Simulation summary

Nb on Mo's site beside P on S's site in free-standing monolayer 2H-MoS2 by rev-vdW-DF2 -> stable defect charge q (E_F = midgap) -1 e
S on Sb's site in free-standing monolayer antimonene (buckled honeycomb) by dielectric-dependent range-separated hybrid r²SCAN -> stable defect charge q (E_F = midgap) 0.00 e, highest stable charge state 1 e, lowest thermodynamically stable charge state -1 e
indium ad-atom on a free-standing GaS sheet one layer thick by HSE -> stable defect charge q (E_F = midgap) 1 e, highest stable charge state 1 e, lowest thermodynamically stable charge state -1 e
interstitial B inside the layer in free-standing monolayer 1T-HfS2 by rev-vdW-DF2 (remark: a further charge may be stable) -> stable defect charge q (E_F = midgap) 1 e
an adatom of Au on free-standing monolayer WSe2 (2H) under 4% biaxial tension by dielectric-dependent range-separated hybrid r²SCAN (remark: a charge is only barely stable) -> stable defect charge q (E_F = midgap) 0.00 e, highest stable charge state 1 e, lowest thermodynamically stable charge state -1 e
an adatom of H on free-standing monolayer ZrNCl (β) by rev-vdW-DF2 -> stable defect charge q (E_F = midgap) 1 e